Calculated properties

Task: estimate the r2SCAN molecular dynamics result for the recoil ejection of SiF2 from the surface of Si0.5Ge0.5(100)-(2×1) with one H on each dimer atom, then H replaced by F at 4.9 per nm² (SiF2 group with 2 Si–Si bonds to the solid and its Si at 3.01 Å below the outermost atom, launched as a whole with 5.502 eV along the outward normal, 1.22 nm² surface cell, T = 0 K, single trajectory).
Answer: force pulling the SiF2 back (at 488.8 fs) -0.08 eV/Å, force pulling the SiF2 back (at 572.8 fs) -0.02 eV/Å and force pulling the SiF2 back (at 652.3 fs) 0.07 eV/Å

Task: estimate the ωB97X-D3(BJ) result for the reactant adduct in the vapor-phase protolysis step MoO2I2 + H2O2 → MoO2(OOH)I + HI (2S+1 = 1).
Answer: H-I distance (bond that the reaction forms) 2.92 Å and H-I Mayer bond order (bond that the reaction forms) 0.00

Q: What does PBE0-D4//rev-vdW-DF2 give for solid Sc(C9H15O2)3 (C9H15O2 has SMILES CCCCC(C(C)=O)=C(C)[O-]) (molecular crystal, SG P-1, 2 f.u./primitive cell, hypothetical packing modeled on the Co analog) (remark: the same calculation in rev-vdW-DF2 missed its lab check on differences between like compounds)?
A: The static sublimation energy (no vibrations) is 165.6 kJ/mol, the sublimation enthalpy at 298 K (estimated as the static energy minus 2RT) is 160.7 kJ/mol and the D4 dispersion part of the static sublimation energy is 183.1 kJ/mol.

Q: What does rev-vdW-DF2//r2SCAN+rVV10 give for the reaction I* + H* → HI(g) (recombinative desorption) at neighbouring atoms of two dimers in one row (Ge-I and Ge-H) on Ge(001)-(2×1) with no spectator adsorbates around the reaction site (surface supercell of 2.56 nm²) (remark: not checked against measurements)?
A: The reaction energy (to the separated products) is 1.76 eV.

Q: What does r2SCAN-D4/SMD//B3LYP-D4 give for the aqueous oxidation of the Si-Si bond of SiH(OSiH3)2-SiH3 (a cluster model of silicon's native oxide) by peracetic acid with HF (3 further explicit waters, etchant at 1 mol/L, its parts already together, multistep oxidation) (remark: this method missed its lab check)?
A: The Gibbs energy of the reactant complex relative to the separated reactants (25 °C) is 28.4 kJ/mol, the Gibbs energy of the first transition state relative to the separated reactants (Si-O forms and 3 H transfers, 25 °C) is 60.3 kJ/mol, the Gibbs energy of the intermediate relative to the separated reactants (adduct, 25 °C) is 55.7 kJ/mol, the Gibbs energy of the second transition state relative to the separated reactants (Si-O forms, Si-Si breaks, O-O breaks and H transfer, 25 °C) is 60.3 kJ/mol and the Gibbs energy of the product complex relative to the separated reactants (25 °C) is -517.5 kJ/mol.

Q: What does HSE06 on r2SCAN geometries give for a Zn atom (neighbours O at 1.85, 1.90 and 1.93 Å; nearest metal Ga at 3.01 Å; 2.41 Å from the defect) at an O vacancy with one H 2.4 Å away (charge 0; as H on metal; the missing O was bonded to 2 In and 1 Zn; the metals nearest to the vacant site are In at 1.9 Å, In at 2.3 Å, Zn at 2.4 Å, In at 3.2 Å and Zn at 3.3 Å) in amorphous InGaZnO4 of low density (5.53 g/cm³) (remark: not checked against measurements; a learned potential made the glass; the isotropic part lacks core polarization; this form is never the stable one in HSE06)?
A: The isotropic ⁶⁷Zn hyperfine coupling is 2.0 MHz, the principal ⁶⁷Zn hyperfine value (smallest in size) is 0.5 MHz, the principal ⁶⁷Zn hyperfine value (middle in size) is 1.2 MHz and the principal ⁶⁷Zn hyperfine value (largest in size) is 4.3 MHz.

Q: What does rev-vdW-DF2 give for outward diffusion of O at the N-terminated ε-TaN(10-11) surface (1.2 O atoms/nm², from its most stable site up to 2.15 Å deep to that on the surface) (remark: not checked against measurements; metastable, as a structure with a displaced host atom lies lower)?
A: The overall barrier (without zero-point energy) is 0.17 eV, the zero-point correction to the barrier is -0.02 eV and the rate prefactor (300 °C) is 7.7e+12 s⁻¹.

Q: What does BEEF-vdW on rev-vdW-DF2 geometries give for an ordered monolayer of the amine C6H7N (R-NH2 → RNH2*, R = phenyl) on clean Ir(111) (grafting density 3.93 molecules/nm², 2 per simulation cell) (remark: not checked against measurements)?
A: The work function of the uncoated surface is 5.71 eV.

Task: estimate the r2SCAN+rVV10 result for NaCl-type ZnO with Al on 12.5% of cation sites, compensated by 6.25% cation-site vacancies (σ = 0, single SQS configuration, Zn39Al6O48).
Answer: effective coordination number of Zn 5.7, mean bond length of Zn 2.110 Å, effective coordination number of Al 5.8, mean bond length of Al 1.931 Å, effective coordination number of O 5.3 and mean bond length of O 2.075 Å

Q: What does HISS give for N on O's site near the interface of Al2O3 on GaN(0001) (1.1 Å into the amorphous Al2O3 from interface 1, the Ga face, (0001), of GaN against Al2O3, at a site bonded to 2 Al + 1 Ga) (remark: one site in one model; one charge is only metastable; the glass itself may hold the carrier; includes a wider rearrangement of the stack; not converged with the cell's size; the same calculation in HSE06 missed its lab check)?
A: The transition level above valence band of GaN (+5/+4) is -0.71 eV.

Q: What does HSE06 hybrid DFT give for the Lu_{Hf}–Ti_{Hf} complex in m-HfO2 (charge +1, spin 1, about C1 symmetry, nucleus: Lu with 7 O at 2.14 to 2.30 Å, part of the defect, 3.88 Å from the atom with the most spin)?
A: The net spin on the atom (in its Voronoi cell) is -0.004 electrons, the net s spin on the atom (in its PAW sphere) is -0.001 electrons, the net p spin on the atom (in its PAW sphere) is -0.002 electrons, the net d spin on the atom (in its PAW sphere) is -0.008 electrons and the net f spin on the atom (in its PAW sphere) is 0.004 electrons.

Q: What does r2SCAN+rVV10 give for monolayer CuInP2Se6 in the CuInP2S6 structure (at +4% biaxial strain, in a form with the mobile ion in the middle plane, moved towards the phosphorus, on the polar form's lattice) (remark: not checked against measurements)?
A: The energy relative to the polar form is 166.55 meV per 10-atom cell.

Q: What does ωB97M-V/SMD//B3LYP-D4 give for the combined attack of HF and H3O⁺ on a Ge(OGeH3)2(OH)-OGeH3 cluster representing GeO2 with Ge–O bond rupture in aqueous medium (associative mechanism, not the lowest pathway located, 3 additional explicit waters, preformed etchant complex at 1 mol/L) (remark: this method missed its lab check)?
A: The Gibbs energy barrier at 25 °C (largest rise from the reactants or any minimum reached first) is 35.0 kJ/mol.

Q: What does rev-vdW-DF2 give for the Cl adatom on Si-terminated tetragonal WSi2(112) at an initial O coverage of 12.9 nm⁻² (A = 1.24 nm²) (remark: this method missed its lab check on clean surfaces; the surface itself rearranges; may include a further rebuilding of the surface)?
A: The adsorption energy (negative if bound) is -3.70 eV and the change in adsorption energy from the clean surface (positive if weaker) is 0.12 eV.

Q: What does HISS give for defect complex of an oxygen vacancy and an added sulfur atom near the a-SiO2/a-InGaZnO4 heterointerface (5.6 Å from interface 1 on the amorphous SiO2 side) (remark: one site in one model; a lower state of another sort isn't counted; not checked against measurements)?
A: The passivation reaction energy (negative if exothermic) exchanging atoms with orthorhombic S8 (Fermi level at mid-gap of amorphous InGaZnO4) is 1.37 eV and the passivation reaction energy (negative if exothermic) from H2S, releasing H2 (Fermi level at mid-gap of amorphous InGaZnO4) is 1.87 eV.

Task: estimate the LAK ΔSCF on r2SCAN geometries result for a-In–Ga–Zn–O with cation ratio In:Ga:Zn = 3:2:1 (defect-free, melt-quenched sample 8) (remark: such values missed their lab check; a learned potential made the glass).
Answer: change in the mean binding-energy difference O 1s less In 3d (relative to crystalline In2O3) 0.18 eV, change in the mean binding-energy difference O 1s less Ga 2p (relative to crystalline β-Ga2O3) -0.26 eV and change in the mean binding-energy difference O 1s less Zn 2p (relative to crystalline ZnO) -0.26 eV

Task: estimate the HSE06 hybrid DFT result for V_O near the interface of nitrided SiO2 on Si(001) (1.1 Å from interface 1 in a-SiO2, coordinated by 2 Si) (remark: one site in one model; one charge is only metastable; this method missed its lab check; includes rebonding).
Answer: mass-weighted displacement ΔQ between the charge states (+1/0) 12.6 amu^½ Å

Q: What does DD-r2SCAN give for Mg_{Zr} in monoclinic ZrO2 (total magnetic moment 1 μB for q = +1 and 0 μB for q = 0) (remark: the same atoms are lower as another defect; from an extrapolated curve; such values missed their lab check)?
A: The relaxation energy (charge +1, from the geometry of charge 0) is 1.23 eV and the Huang Rhys factor (charge +1, from the geometry of charge 0) is 28.

Task: estimate the HSE06 on r2SCAN+rVV10 geometries result for polar orthorhombic (Pca21) HfO2 with Sr on 6.25% of the cation sites and Mo on 6.25% of the cation sites (zero pressure, single Hf28Sr2Mo2O64 SQS realization, lowest switching path found with all atoms free to move independently, 32 f.u.) (remark: not checked against measurements; the saddle is unconfirmed).
Answer: switching barrier 1.8 meV per formula unit

Task: estimate the r2SCAN ΔSCF on HSE06 geometries result for a Ga atom (bonded to 4 N at 1.86 to 2.00 Å; 1.9 Å from the defect's centre; 1.6 Å into the Al0.25Ga0.75N from the interface at the N face (000-1) of Al0.25Ga0.75N) at an N dangling bond (backed by three Ga) (charge -1; 1.0 Å into the Al0.25Ga0.75N from the interface at the N face (000-1) of Al0.25Ga0.75N) in a stack of Al2O3/Al0.25Ga0.75N(0001) interface (remark: atoms' shifts narrowly missed their lab check; one small model of the interface; the glass has partly ordered).
Answer: core-level Ga 2p binding-energy shift (relative to the mean line inside the Al0.25Ga0.75N without the defect) -0.66 eV

Task: estimate the B3LYP-D4/C-PCM result for the first transition state in the aqueous cleavage of the Si-O bond of SiF3-OAl(OH)2(H2O) (a cluster model of a silicate of Al) by F⁻ (3 further explicit waters, etchant at 1 mol/L, associative path; at this point: Si-F forms).
Answer: Si-O distance (bond to the leaving group) 1.576 Å, magnitude of the imaginary frequency 144 cm-1, Si-F distance (forming bond) 2.323 Å and angle between the forming bond and the bond to the leaving group 85 degrees

Q: What does r2SCAN+rVV10//rev-vdW-DF2 give for N(CH3)2* → CH3NCH2* + H* on C-precovered, Si-terminated Mo3Si(110) (8.9 C/nm²) (A = 1.35 nm²) (remark: the same calculation in rev-vdW-DF2 missed its lab check on clean surfaces' barriers; the surface itself rearranges; the barrier may be too high, as the path starts above the reactants' lowest state; the layer rearranges into a higher form than its reference, and a lower one may exist; may include a further rebuilding of the surface)?
A: The activation barrier from the adsorbed reactant is 1.43 eV and the reverse activation barrier from the separately adsorbed products is 0.87 eV.

Task: estimate the r2SCAN+rVV10 result for a single In adatom on Nb(110) (remark: this method missed its lab check on metal adatoms).
Answer: adsorption energy from the free atom (negative if bound) -3.014 eV

Q: What does r2SCAN+rVV10 give for polar orthorhombic HfO2 (space group 29) with cation-site La at 12.5% and compensating O vacancies on 3.12% of the O sublattice (in-plane lattice fixed to the polar phase's (001) plane at +2% biaxial strain, most stable orientation of this phase, one Hf28La4O62 special quasirandom structure)?
A: The effective coordination number of La is 7.1, the mean bond length of La is 2.436 Å, the effective coordination number of Hf is 6.3, the mean bond length of Hf is 2.128 Å, the effective coordination number of O is 3.1 and the mean bond length of O is 2.142 Å.

Q: What does HSE06 at r2SCAN's lattice give for the V_{Te}–H_{i} complex in ZnTe (F-43m, No. 216) (defect charge +1, point group C2v)?
A: The mean distance from H to 2 Zn neighbours (for the defect's H, 64-site cell, one k-point) is 1.799 Å.

Q: What does optB88-vdW//rev-vdW-DF2 give for atomic F adsorbed on Al/Cu-terminated θ-CuAl2(101) (remark: the same calculation in rev-vdW-DF2 missed its lab check)?
A: The adsorption energy (negative if bound) is -5.45 eV and the formation energy (against HF(g) and H2(g)) is -1.66 eV.

Task: estimate the ωB97M-V/SMD//B3LYP-D4 result for the first transition state in the aqueous cleavage of the Si-O bond of Si(OH)F2-OSi(OH)3 (a cluster model of SiO2) by F⁻ with NH4⁺ (3 further explicit waters, etchant at 1 mol/L, its parts already together, associative path; at this point: Si-F forms).
Answer: Si-O Wiberg bond order (bond to the leaving group) 0.73, intrinsic atomic orbital charge on the central Si 2.03 e, intrinsic atomic orbital charge on the leaving O -1.02 e and Si-F Wiberg bond order (forming bond) 0.17

Q: What does RPBE//rev-vdW-DF2 give for the reaction CH3CH(CH3)OH* → CH3CH(CH2)OH* + H* on Mo(110) precovered with 2.3 (EtCp) per nm² (1.75 nm² cell) (remark: the reactant is unbound in this method, so this means little)?
A: The activation barrier from the adsorbed reactant is 1.59 eV.

Q: What does HSE06 hybrid DFT give for Si replacing Ga near the interface of Si3N4 on the polar Al0.25Ga0.75N surfaces (1.5 Å inside Al0.25Ga0.75N from its N-polar (000-1) interface with Si3N4 (interface 2), bonded to 4 N) (remark: one site in one model)?
A: The net spin moment (charge state +1) is 0.00 μB, the length of the Si atom's shortest bond, to N (charge state +1) is 1.694 Å and the intrinsic atomic orbital (IAO) charge of the Si atom (charge state +1) is 1.44 e.

Task: estimate the r2SCAN+rVV10 result for a surface Si atom (bonded to H and 2 Si, and to F of the adsorbate; 0.1 Å above the adsorbate-free surface's top heavy atom) beside adsorbed atomic F on (2×1)-reconstructed Si(100) surface with each dimer atom capped by one H (areal coverage of 0.85 per square nanometer) (remark: a bond of the surface opens).
Answer: bond length Si-H 1.49 Å, bond length Si-Si 2.35 Å and bond length Si-F (to the adsorbate) 1.62 Å

Task: estimate the r2SCAN meta-GGA result for an O atom (bonded to 1 Ga and 2 Zn; to 1 Ga and 3 Zn without the defect; 2.81 Å from the defect) at an O vacancy holding one H (charge -1; as H on metal; the missing O was bonded to 1 Ga and 3 Zn; nearest metals Zn at 1.7 Å, Ga at 1.8 Å, Zn at 2.1 Å, Zn at 2.1 Å and Ga at 3.4 Å) in a-In–Ga–Zn–O with cation ratio In:Ga:Zn = 1:3:6 (remark: not checked against measurements; a learned potential made the glass; it may ionize in a larger cell; metals trap two of the electrons, and in HSE06 such forms are almost never as stable as charge +1; without the cell's charged background, about 0.2 eV higher per unit of positive charge; with the core hole its sign may differ).
Answer: initial-state O 1s binding-energy shift (relative to its element's mean in the defect-free film) -0.57 eV and initial-state O 1s binding-energy shift (relative to the same atom without the defect) -0.13 eV

Task: estimate the HSE06 on r2SCAN geometries result for an O atom (bonded to 3 In; to 4 In without the defect; 3.85 Å from the defect) at an O vacancy with one H 2.3 Å away (charge -1; as H on metal; the missing O was bonded to 3 In; the metals nearest to the vacant site are In at 1.5 Å, In at 1.9 Å, In at 2.3 Å, In at 3.1 Å and In at 3.5 Å) in a-In–Ga–Zn–O with cation ratio In:Ga:Zn = 10:1:1 (remark: such values missed their lab check; a learned potential made the glass; it may ionize in a larger cell; metals trap two of the electrons, and in HSE06 such forms are almost never as stable as charge +1).
Answer: quadrupole coupling C_Q of ¹⁷O 4.48 MHz